{"compound": "wurtzite GaN", "space_group": "P6_3mc", "system": "defect pair of a beryllium-on-gallium substitution and a sulfur-on-nitrogen substitution, charge 0, atom: Be with 3 N at 1.75 to 1.76 Å and 1 S at 2.14 Å, part of the defect", "method": "PBEsol ΔSCF on r2SCAN geometries", "remark": "such values missed their lab check, which had only other elements", "Be 1s binding energy minus that of beryllium substituting for gallium in charge state -1 [eV]": 0.43}